DFT results

Cu2CrS4 (space group P-42m), -1% biaxial strain in the (001) plane by r2SCAN+rVV10 (remark: without LO-TO splitting) → maximum zone-center phonon frequency (no LO-TO splitting) 485 cm^-1
A15 tungsten by DFT (r2SCAN) (remark: without LO-TO splitting) → maximum zone-center phonon frequency (no LO-TO splitting) 251 cm^-1
ordered Ga₀.₅Al₀.₅P (space group R3m, No. 160), +0.75% isotropic strain within the (0001) plane by GFN1-xTB (tight binding) (remark: without LO-TO splitting) → maximum zone-center phonon frequency (no LO-TO splitting) 362 cm^-1
CuAlSnS₄ (space group I-4, No. 82) by SevenNet-l3i5 (machine-learned potential) (remark: without LO-TO splitting) → maximum zone-center phonon frequency (no LO-TO splitting) 420 cm^-1